Calculated properties

Crystal, Case, Theory, Remark, a_iso(²⁷Al) [MHz], ²⁷Al anisotropic hyperfine constant b (A∥ = a + 2b) [MHz]
w-AlN, "defect pair of a substitutional Be impurity at the Al site and a substitutional Mg impurity at the Al site (BeAl–MgAl), charge 0, spin 1, about C1 symmetry, nucleus: Al with 4 N at 1.87 to 1.90 Å, 1.88 Å from the atom with the most spin", hybrid DFT (HSE06), the isotropic part lacks core polarization, -14.0, 0.55
corundum (Al₂O₃), "substitutional Ir impurity at the Al site (IrAl), charge -2, spin 1, about C3 symmetry, nucleus: Al with 6 O at 1.91 to 1.93 Å, 2.7 Å from the atom with the most spin", r²SCAN on HSE06 geometries, this charge is never the stable one; the isotropic part lacks core polarization, -3.33, 0.70